Calculated properties

GeSi2N4 in R3m, +2.4% uniaxial strain along [1-100] by DFT (PBE) => average electron effective mass 0.38 m_0
LaOBiS2 in P4/nmm, #129, under uniaxial strain of +0.75% in the [110] direction by PBE+D3(BJ) => average electron effective mass 0.26 m_0
monoclinic ZrO2 by DFT (PBEsol) => average electron effective mass 1.40 m_0
BAlN2 in P-6m2, #187 by DFT (PBE) => average electron effective mass 0.55 m_0
KNaMgF4 in I4mm, -1.2% biaxial strain in the (001) plane by revPBE+D3(BJ) => average electron effective mass 0.58 m_0
GaAl2AsSb2 in Cm, #8 by DFT-LDA => average electron effective mass 0.18 m_0
InGaAl4P6 in C222, #21, under uniaxial strain of +1.5% in the [010] direction by GLLB-SC (remark: doubtful) => average electron effective mass 0.38 m_0
In4Al3P3As4 in R3m by DFT (PBEsol) => average electron effective mass 0.06 m_0
ordered Sc0.5In0.5N in Pmm2, #25, +1.5% equibiaxial strain in (001) by SCAN => average electron effective mass 0.20 m_0
Ga4HfO8 in C2/m, #12, lattice parameters set to Ga4GeO8 values by DFT (PBEsol) => average electron effective mass 0.34 m_0
hexagonal BaCl2, under uniaxial strain of -1% in the [11-20] direction by LAK => average electron effective mass 0.58 m_0
ZrSi5N8 in I-4, #82, biaxially strained by +1.5% in the (001) plane, cell otherwise fixed by DFT-LDA (remark: doubtful) => average electron effective mass 1.10 m_0
cotunnite-type CaH2 in Pnma, #62, biaxially strained by -2.4% in the (010) plane, cell otherwise fixed by WC (remark: doubtful: the result may have an error that comes from the set-up or the analysis) => average electron effective mass 0.71 m_0
ordered Sn0.75Si0.25O2 in Cmmm, #65, uniaxial [001] strain of +3%, laterally clamped by GLLB-SC => average electron effective mass 0.24 m_0
CaCd2As2 in P-3m1 by r2SCAN meta-GGA => average electron effective mass 0.08 m_0
TaNbO5 in P2/m, #10, +1% equibiaxial strain in (100) by DFT (PBEsol) (remark: doubtful) => average electron effective mass 0.63 m_0